First-principles data

1. Ru2Al3 intermetallic in I4/mmm, Y diffusing by the vacancy mechanism, substitutional on the Al site, paired with V_Al: RPBE on r2SCAN geometries (remark: not checked against measurements) solute-vacancy binding energy (positive if they attract) 0.34 eV
2. tantalum silicide TaSi2 in P6222, Rh diffusing by the vacancy mechanism, substitutional on the Si site, paired with V_Si: PBEsol on r2SCAN geometries (remark: not checked against measurements) solute-vacancy binding energy (positive if they attract) 0.24 eV
3. IrAl intermetallic in Pm-3m, Cu diffusing by the vacancy mechanism, substitutional on the Ir site, paired with V_Ir: r²SCAN (remark: not checked against measurements; the ideal crystal is unstable in this method; may not be converged with the cell's size) solute-vacancy binding energy (positive if they attract) -0.20 eV
4. iridium silicide IrSi in Pnma, Mo diffusing by the vacancy mechanism, Ir sublattice, paired with V_Ir, lattice parameters b < a < c: optB86b-vdW on r2SCAN geometries (remark: not checked against measurements) solute-vacancy binding energy (positive if they attract) 0.11 eV
5. molybdenum phosphide MoP in P-6m2, Ni diffusing by the vacancy mechanism, substitutional on the Mo site, paired with V_Mo: PBEsol on r2SCAN geometries (remark: not checked against measurements) solute-vacancy binding energy (positive if they attract) 0.10 eV
6. niobium nitride Nb2N in P-31m, Ti diffusing by the vacancy mechanism, substitutional on the Nb site, paired with V_Nb: optB86b-vdW on r2SCAN geometries (remark: not checked against measurements) solute-vacancy binding energy (positive if they attract) -0.01 eV
7. iridium oxide IrO2 in P42/mnm, Cr diffusing by the vacancy mechanism, substitutional on the Ir site, paired with V_Ir: r²SCAN (remark: not checked against measurements) solute-vacancy binding energy (positive if they attract) 0.01 eV
8. tantalum nitride TaN in P-62m, Sc diffusing by the vacancy mechanism, substitutional on the Ta site, paired with V_Ta: RPBE on r2SCAN geometries (remark: not checked against measurements; may not be converged with the cell's size) solute-vacancy binding energy (positive if they attract) -0.32 eV
9. Ti3SiC2 in P63/mmc, Sb diffusing by the vacancy mechanism, substitutional on the Si site, paired with V_Si: RPBE on r2SCAN geometries (remark: not checked against measurements) solute-vacancy binding energy (positive if they attract) 0.09 eV
10. AuAl2 intermetallic in Fm-3m, Pt diffusing by the vacancy mechanism, starting from Pt_Al + V_Al, lowest-energy pair with Pt moved to the Au site: r²SCAN (remark: not checked against measurements; the host rearranges differently round the pair and the lone vacancy) solute-vacancy binding energy (positive if they attract) 0.92 eV
11. Ti2CN in I41/amd, Ge diffusing by the vacancy mechanism, ordered alloy, substitutional on the Ti site, paired with a Ti vacancy: r²SCAN (remark: not checked against measurements) solute-vacancy binding energy (positive if they attract) 0.32 eV
12. niobium carbide NbC in Fm-3m, Na diffusing by the vacancy mechanism, substitutional on the Nb site, paired with V_Nb: PBEsol on r2SCAN geometries (remark: not checked against measurements; the ideal crystal is unstable in this method) solute-vacancy binding energy (positive if they attract) -0.13 eV